SrIrZn2 (space group R3m), -4.5% biaxial strain in the (0001) plane by SevenNet-l3i5 (machine-learned potential) -> ΔE vs. the undeformed cell 55.74 meV atom⁻¹, avg. in-plane stress (+ = tension) -8.625 GPa
Zr2MoAu (space group Fm-3m), +3% biaxial strain in the (001) plane by PET-OMat-S (machine-learned potential) -> ΔE vs. the undeformed cell 18.21 meV atom⁻¹, avg. in-plane stress (+ = tension) 5.110 GPa
tetragonal Bi3S3O2 (space group No. 139), (001) in-plane biaxial strain of +0.8% by PET-OMat-S+D3(BJ) (machine-learned potential) -> ΔE vs. the undeformed cell 1.514 meV atom⁻¹, avg. in-plane stress (+ = tension) 1.496 GPa
rhombohedral Au3AgZn4 (space group No. 166), +1.12% [0001]/[11-20] shear strain by PET-OMat-S (machine-learned potential) -> ΔE vs. the undeformed cell 0.109 meV atom⁻¹, shear stress 0.186 GPa
3R-WS2 (space group No. 160), +1.2% [11-20]/[1-100] shear strain by PET-OMat-S+D3(BJ) (machine-learned potential) -> ΔE vs. the undeformed cell 0.783 meV atom⁻¹, shear stress 1.151 GPa
monoclinic Mg3Zn2O5 (space group No. 12), (010) in-plane biaxial strain of -0.75% by rigid-ion Morse (force field) -> ΔE vs. the undeformed cell 1.188 meV atom⁻¹, avg. in-plane stress (+ = tension) -2.753 GPa
monoclinic Sr2SiF8 (space group No. 12), ε_[001] = +3%, uniaxial by WC -> ΔE vs. the undeformed cell 3.562 meV atom⁻¹, uniaxial stress (tension positive) 2.995 GPa
tetragonal MgO (space group No. 136), ε_[110] = -1.5%, uniaxial by PET-OMAD-S (machine-learned potential) -> ΔE vs. the undeformed cell 1.087 meV atom⁻¹, uniaxial stress (tension positive) -1.805 GPa